crystal	symmetry	case	theory	remark	result
4H-silicon carbide	-	point defect F_C, polytype 4H, quasicubic (k) C lattice site, defect charge 0, total spin 1/2, point group ≈ Cs	DD-PBE0 on HSE06 geometries	-	total spin-up minus spin-down population of the C atoms 0.28 electrons; total spin-up minus spin-down population of the F atoms 0.02 electrons; total spin-up minus spin-down population of the Si atoms 0.70 electrons
C	Fd-3m	Mg on C's site, charge +1, spin 3/2, about Td symmetry	DD-PBE0 on HSE06 geometries	-	total spin-up minus spin-down population of the C atoms 2.81 electrons; total spin-up minus spin-down population of the Mg atoms 0.19 electrons
quartz (silica)	P3_221	C_Si–O_i center, defect charge +1, electron spin 1/2, point symmetry ~C1	PBEsol on HSE06 geometries	-	total spin-up minus spin-down population of the C atoms 0.00 electrons; total spin-up minus spin-down population of the O atoms 0.99 electrons; total spin-up minus spin-down population of the Si atoms 0.01 electrons
diamond cubic silicon	-	C_i–F_i center, q = 0, S = 1/2, approximate Cs symmetry	DD-PBE0 on HSE06 geometries	sensitive to the k-mesh	total spin-up minus spin-down population of the C atoms 0.51 electrons; total spin-up minus spin-down population of the F atoms 0.00 electrons; total spin-up minus spin-down population of the Si atoms 0.49 electrons
beta-silicon nitride	-	C_N–H_i center, q = -1, S = 1/2, 3-fold coordinated N site with a mean Si–N distance of 1.74 Å, approximate Cs symmetry	hybrid DFT (HSE06)	this charge is never the stable one	total spin-up minus spin-down population of the C atoms 0.02 electrons; total spin-up minus spin-down population of the H atoms 0.01 electrons; total spin-up minus spin-down population of the N atoms 0.35 electrons; total spin-up minus spin-down population of the Si atoms 0.62 electrons
monoclinic hafnium oxide	P2_1/c	C_O–Si_Hf center, q = +1, S = 1/2, 4-fold coordinated O site with a mean Hf–O distance of 2.20 Å, approximate C1 symmetry	r2SCAN on HSE06 geometries	this charge is never the stable one	total spin-up minus spin-down population of the C atoms 0.73 electrons; total spin-up minus spin-down population of the Hf atoms 0.03 electrons; total spin-up minus spin-down population of the O atoms 0.22 electrons; total spin-up minus spin-down population of the Si atoms 0.02 electrons